[RPBE] F at the [1-100](11-21) STGB in hcp Ru (tilt axis [1-100], boundary plane (11-21)), 1 solute atom per 0.84 nm² (remark: only its sign in r2SCAN was checked against measurements): Δ(2γ_int) per solute atom in the Rice-Wang model, solute in the as-cleaved position (negative = embrittling) = -4.39 eV
[optB88-vdW//rev-vdW-DF2] surface step Ta(CH3)3Cl2* + H* ⟶ Ta(CH3)2Cl2* + CH4* on TaSi2(10-12) terminated by Si (remark: the same calculation in rev-vdW-DF2 missed its lab check): activation energy relative to the separately adsorbed reactants = 0.77 eV
[r²SCAN+rVV10] PSG with a cation fraction P/(P + Si) of 1/9 (model Si32P4O74), one H2 molecule, most favorable site in one cell, center to nearest glass atom 2.97 Å before insertion, shortest contact after insertion 2.61 Å for H–O, no thermal motion (remark: the glass is a bond-switching model): net Bader charge on the molecule = 0.00 e, guest molecule bond length = 0.746 angstrom, displacement of the most displaced atom of the amorphous host = 0.04 angstrom, glass-network distortion energy ΔE_dist = 0.00 eV
[PBE0-D3(BJ) on r²SCAN+rVV10 geometries] amorphous SiOₓ with x = 1.75 (modelled as Si40O70), reaction Si-O + NH3 → Si-NH2 + H-O of one molecule with one Si-O bond, at one 1.63 Å bond picked for a low product, with the attacked Si bonded to 4 O, and the leaving O to 2 Si at an angle of 139° to the bond (remark: the glass is a bond-switching model): calculated Eg(Γ) before the molecule arrives = 6.37 eV, calculated Γ-point electronic gap of the cell in the initial state (molecule in place, not yet reacted) = 6.16 eV, calculated electronic gap of the cell at k = 0 in the transition state (TS) = 6.13 eV, calculated product-state energy gap of the cell at the Gamma point = 6.36 eV
[HSE06 on r²SCAN geometries] GaSb in F-43m, coherent twin interface on the (111) plane, ortho-twin, ε⊥ = −3%, work term at constant σ⊥ included (remark: not checked against measurements): planar fault energy = 26.4 mJ/m²
[PBEsol] wurtzite GaN containing 4.17 at.% erbium relative to total cations, relaxed lattice parameters and positions (zero stress), one Ga46Er2N48 SQS, no configurational averaging (remark: the same calculation in r2SCAN+rVV10 missed its lab check): electronic dielectric constant in the basal plane = 5.95, εzz^∞ (z ∥ c) = 6.13
[r²SCAN+rVV10 on rescaled rev-vdW-DF2 geometries] Ni substituting for one Pd atom in the first layer of the Pd(100) surface (remark: the same calculation in rev-vdW-DF2 missed its lab check on pure metals; magnetic, but relaxed without spin): formation energy of substitutional Ni with respect to elemental solid Pd and ferromagnetic bulk Ni = 0.49 eV
[HSE06] alpha-quartz SiO2, Sb dopant on a Si site, most favourable atomic arrangement for each defect charge (remark: the supercell may bias an open shell's anisotropy; not checked against measurements): rate of change of formation energy with (001) in-plane biaxial tensile strain at charge 0 = -34 meV/%, strain derivative of the defect formation energy for uniaxial stress along [100] (tensile strain positive), charge state 0, minimum over defect orientations = -21 meV/%, dE_f/dε for uniaxial stress ∥ [100] (ε > 0 in tension, q = 0, max. over orientations) = -6 meV/%
[transition-state theory on optB88-vdW//r²SCAN+rVV10 (no better than guessing on published processes)] pair of bare Ru(0001) and, as its reference, amorphous Al2O3 with 7.2 OH/nm², initial uptake of tricarbonyl(2,3-dimethylbutadiene)ruthenium with no inhibitor, p_precursor = 10 Pa (remark: r2SCAN+rVV10 missed its lab check on sticking probabilities; first steps on ideal surfaces, not a film's selectivity; one patch of a glass that a learned potential made; the limits are for a further step that takes 1 s or no time; the slab has a lower form; this approach missed its lab check on selectivity; uptake on Ru(0001) may be too high): minimum log10 ratio of the uptake rate on Ru(0001) to that on Al2O3 at 150 °C = 7.8, minimum log10 ratio of the uptake rate on Ru(0001) to that on Al2O3 at 250 °C = 7.4, minimum log10 ratio of the uptake rate on Ru(0001) to that on Al2O3 at 350 °C = 7.1, upper limit of log10(R_Ru(0001)/R_Al2O3) for uptake at 150 °C = 11.2, upper limit of log10(R_Ru(0001)/R_Al2O3) for uptake at 250 °C = 10.1, upper limit of log10(R_Ru(0001)/R_Al2O3) for uptake at 350 °C = 9.3
[r²SCAN+rVV10//rev-vdW-DF2] surface reaction Al(C2H5)3I(a) → Al(C2H5)2I(a) + C2H5(a) over Al-terminated TiAl(110) (γ phase) (remark: this method puts whole depositions too far uphill; the slab's lower magnetic state isn't used): energy of reaction with all species adsorbed separately = -0.47 eV
[PBE0-D3(BJ)/SMD//B3LYP-D4] aqueous cleavage of the Si-H bond of Si(BH3⁻)(SiH3)(OH)-H (a cluster model of silicon with boron) by OH⁻, 3 additional explicit water molecules, 1 M etchant, associative mechanism (remark: this method missed its lab check; continuum solvation is poor at so high a charge): ΔG(separated reactants → product complex) at 25 °C = -51.8 kJ mol⁻¹
[HSE06 (relaxed in HSE06)] a-InGaZnO (In:Ga:Zn = 1:3:2) with one O atom replaced by Cl, O site, original bond lengths Ga–O 1.79 Å, Zn–O 1.94 and 2.10 Å, In–O 2.41 Å (remark: a learned potential made the glass; not checked against measurements; one site in one model): reaction energy for filling the oxygen vacancy with ½Cl2 (charge state 0 → +1, Fermi level at the CBM, negative if favorable) = -0.23 eV, reaction energy for filling the oxygen vacancy with ½Cl2 (charge state +2 → +1, Fermi level at the CBM, negative if favorable) = -1.92 eV
[ωB97M-V//ωB97X-D3(BJ)] vapor-phase conversion of WOCl4 and CO to WCl4 and CO2 via oxygen transfer (remark: this method missed its lab check on transition metals' reaction enthalpies; strong spin-orbit coupling is left out): enthalpy of reaction at 298 K = 21.6 kJ mol⁻¹, Gibbs free energy of reaction at 100 °C and 1 bar = 17.8 kJ mol⁻¹, Gibbs free energy of reaction at 200 °C and 1 bar = 17.7 kJ mol⁻¹, Gibbs free energy of reaction at 300 °C and 1 bar = 18.0 kJ mol⁻¹, Gibbs free energy of reaction at 400 °C and 1 bar = 18.5 kJ mol⁻¹
[ωB97M-V//ωB97X-D3(BJ)] the gas-phase reaction HfI4 + Si(OCH3)(OSiH3)3 → Hf(CH3O)I3 + SiI(OSiH3)3, second reactant: a molecular model of a methoxy group; surface modeled: silica (remark: not checked against measurements): enthalpy of reaction at 298 K = 11.1 kJ mol⁻¹, Gibbs free energy of reaction at 100 °C and 1 bar = 6.6 kJ mol⁻¹, Gibbs free energy of reaction at 200 °C and 1 bar = 5.1 kJ mol⁻¹, Gibbs free energy of reaction at 300 °C and 1 bar = 3.5 kJ mol⁻¹, Gibbs free energy of reaction at 400 °C and 1 bar = 1.9 kJ mol⁻¹
[PBEsol] antipolar orthorhombic (Pbca) ZrO2 doped with 3.12 cat.% Sr, charge-compensated by oxygen vacancies on 1.56% of the O sites, lattice-matched to the polar phase's (001) plane under -1% biaxial strain, own minimum-energy orientation, cation disorder from a single Zr31SrO63 SQS (remark: not checked against measurements): relative energy (polar Pca2_1 film = 0) = -15.2 meV per formula unit
[ωB97M-V//ωB97X-D3(BJ)] the gas-phase dissociation GeMe2Br⁺ → GeMeBr⁺ + CH3 (remark: not checked against measurements): dissociation energy (T = 0 K) = 3.49 eV
[harmonic transition-state theory on RPBE//rev-vdW-DF2] reaction CH2CCCCH* + O* → CHCCCCH* + OH* on the Mo(110) surface: log₁₀(k1/s⁻¹), forward step, per site with θ = 1 for each adsorbed reactant, T = 200 °C = -3.2, log₁₀(k1/s⁻¹), forward step, per site with θ = 1 for each adsorbed reactant, T = 300 °C = -0.4, log₁₀(k1/s⁻¹), forward step, per site with θ = 1 for each adsorbed reactant, T = 400 °C = 1.5, log10 of the site-normalized backward rate constant in s⁻¹ at unit coverages, 300 °C = 6.5
[PBE0-D3(BJ)//ωB97X-D3(BJ)] gas-phase electron-impact dissociative ionization e + SeH(SiH3) → Se(SiH3)⁺ + H + 2e (remark: not checked against measurements): Eth (thermochemical, 0 K) = 12.26 eV
[DD-PBE0] N-doped amorphous In-Zn-O (one N_O, In:Zn = 1:1), O site, host d(O–Zn) = 1.93, 1.95, 2.18 Å and d(O–In) = 2.05 Å, EF = E_CBM, μ = ½E(N2) and ½E(O2) (remark: a learned potential made the glass; not checked against measurements, and a related check on crystals missed; a single hole may be bound too weakly; one site in one model): ΔEf (charge 0) = 4.84 eV
[r²SCAN+rVV10] single W adatom on suspended graphene containing a divacancy with its 4 edge atoms alternately replaced by N and O (remark: not checked against measurements; assumes that the spin changes freely; leaving the opening costs more; a lower state that displaces an atom of the sheet isn't counted): permeation barrier across the sheet, referenced to the lowest-energy site = 2.69 eV
[HSE06] diamond cubic Si in Fd-3m, substitutional Ag, M_tot = 2 μ_B at q = +1, M_tot = 1 μ_B at q = 0 (remark: the spin is unsure): (+/0) charge transition level above the VBM = 0.28 eV, (+/0) charge transition level below the CBM = 0.86 eV [measured: Si (Fd-3m): defect level above the valence band 0.34 eV (for Ag, donor), defect level below the conduction band 0.79 eV (for Ag, donor)]
[DD-PBE0] an O vacancy holding one H in amorphous Ga-Zn oxide (Ga:Zn = 1:5), mean over sites, Fermi level at the conduction band minimum, against ½O2 and ½H2 (remark: a learned potential made the glass; not checked against measurements; some of its traps are shallow in r2SCAN, and may ionise in a larger cell): ΔEf (charge -1) = 3.95 eV
[ωB97M-V//r²SCAN+rVV10] otherwise hydrogen-covered GaN(0001) surface, reaction Ga(CH3)3(g) + NH2* → NH(Ga(CH3)2)* + CH4(g) (exchange with a surface group; the two bonds swap partners) at a surface Ga atom, 75% H coverage of the top-layer atoms, H bonded to a neighbouring Ga, lateral cell area 1.05 nm² (remark: not checked against measurements; other bonds change too; the surface rearranged as it relaxed): ΔE‡ (from the start of the path) = 2.43 eV, transition state energy with respect to the isolated reactants = 0.40 eV, reverse barrier from the adsorbed products = 1.54 eV
[a collision-limit estimate on ωB97M(2)//PBE0-D3(BJ)] gas-phase reaction BBr3(NHMe2) → BBr3 + HNMe2 (remark: not checked against measurements): log10 k∞ (s⁻¹), upper bound, 200 °C = 2.6, log10 k∞ (s⁻¹), upper bound, 300 °C = 5.4, log10 k∞ (s⁻¹), upper bound, 400 °C = 7.4